- orthorhombic Mg-Ag-Ga compound Mg2Ag5Ga [Pbam]: DFT-r2SCAN ε_2^inter(0.5 eV) 67, ε_2^inter(0.75 eV) 37, ε_2^inter(1 eV) 26, ε_2^inter(1.25 eV) 19, ε_2^inter(1.5 eV) 16, ε_2^inter(2 eV) 14
- tetragonal Er-V-Ga compound ErV2Ga4 [I4/mmm]: DFT-r2SCAN ε_2^inter(0.5 eV) 19, ε_2^inter(0.75 eV) 31, ε_2^inter(1 eV) 22, ε_2^inter(1.25 eV) 20, ε_2^inter(1.5 eV) 25, ε_2^inter(2 eV) 24
- CaLa2Pd4Ga3 [P-4m2]: DFT-r2SCAN ε_2^inter(3 eV) 10, ε_2^inter(5 eV) 5.7
- tetragonal La-Sc-Zn compound LaScZn2 [P4/mmm]: DFT-r2SCAN ε_2^inter(0.5 eV) 46, ε_2^inter(0.75 eV) 32, ε_2^inter(1 eV) 28, ε_2^inter(1.25 eV) 28, ε_2^inter(1.5 eV) 23, ε_2^inter(2 eV) 20
- tetragonal calcium rhodium copper germanide (Ca2RhCu3Ge4) [P-4m2]: DFT-r2SCAN ε_2^inter(3 eV) 8.1, ε_2^inter(5 eV) 8.0
- hexagonal Cm3CoAl3Ge2 [P-62m]: DFT-r2SCAN ε_2^inter(0.5 eV) 11, ε_2^inter(0.75 eV) 9.9, ε_2^inter(1 eV) 18, ε_2^inter(1.25 eV) 24, ε_2^inter(1.5 eV) 23, ε_2^inter(2 eV) 26
- YCo2BP [I4mm]: DFT-r2SCAN ε_2^inter(3 eV) 10, ε_2^inter(5 eV) 9.4
- tetragonal Th-Fe-Al compound ThFe4Al8 [I4/mmm]: DFT-r2SCAN ε_2^inter(3 eV) 18, ε_2^inter(5 eV) 11
- tetragonal Zr-Pt-Ga compound ZrPt9Ga2 [P4/mmm]: DFT-r2SCAN ε_2^inter(0.5 eV) 25, ε_2^inter(0.75 eV) 27, ε_2^inter(1 eV) 30, ε_2^inter(1.25 eV) 28, ε_2^inter(1.5 eV) 27, ε_2^inter(2 eV) 32
- orthorhombic Nb3B3C [Cmcm]: DFT-r2SCAN ε_2^inter(0.5 eV) 56, ε_2^inter(0.75 eV) 50, ε_2^inter(1 eV) 37, ε_2^inter(1.25 eV) 31, ε_2^inter(1.5 eV) 31, ε_2^inter(2 eV) 26
- monoclinic Y-Au-Al compound Y3Au2Al4 [C2/m]: DFT-r2SCAN ε_2^inter(0.5 eV) 49, ε_2^inter(0.75 eV) 38, ε_2^inter(1 eV) 45, ε_2^inter(1.25 eV) 35, ε_2^inter(1.5 eV) 27, ε_2^inter(2 eV) 15
- YRhGa4 [Pmma]: DFT-r2SCAN ε_2^inter(0.5 eV) 18, ε_2^inter(0.75 eV) 20, ε_2^inter(1 eV) 26, ε_2^inter(1.25 eV) 33, ε_2^inter(1.5 eV) 37, ε_2^inter(2 eV) 33